CsRbHgGeSe4 in I222
functional: r2SCAN+D3(BJ)-ATM
average volume per atom: 31 Å³/atom

Ta3W in Immm
functional: SevenNet-0 (machine-learned potential)
average volume per atom: 18 Å³/atom

Ga2GeMgN4 in I-42m
functional: DFT-HSE06
average volume per atom: 12 Å³/atom

Cd3HgSe4 in Pm-3m
functional: DFT-r2SCAN
average volume per atom: 23 Å³/atom

BaAl2S2Se2 in Cccm
functional: DFT-r2SCAN
average volume per atom: 28 Å³/atom

S4Se2Sn2Zr in Cm, -0.75% biaxial strain in the (010) plane
functional: PET-OMat-S+D3(BJ) (machine-learned potential)
average volume per atom: 23 Å³/atom

AgAu2Zn in P4/mmm, at 8 GPa
functional: PET-OMAD-S (machine-learned potential)
average volume per atom: 15 Å³/atom

Ir3Mn2RhTa2 in Fmmm
functional: DFT-HSE06
average volume per atom: 15 Å³/atom